Computed values

With HSE06 hybrid DFT, we obtain for the (110) PtIr3 surface (space group P4/mmm, no. 123) (film 7.7 angstroms in thickness) (remark: doubtful: it includes the strain energy of another functional's geometry) a surface formation energy of 3.04 J/m2.
With DFT-LDA, we obtain for the (001) K2NiF4-type CoK2F4 surface (space group I4/mmm, no. 139) (film 19.6 angstroms in thickness) a vacuum work function of 2.81 eV.
Calculations on the (110) surface of α-PbO2-type SnO2 (space group Pbcn) (3.7 Å film) with DFT (PBEsol) yield an electron affinity of 6.00 eV. In the lab, SnO2 (P42/mnm) shows an electron affinity of 4.3 eV.
With PET-MAD-S 1.6 (machine-learned potential), we obtain for neutral Ru(Hf) (13-fold site) in In2RuHf6 (space group P-62m, no. 189) (pure-element reservoirs, 27-atom supercell) a defect formation enthalpy ΔHf of 0.75 eV.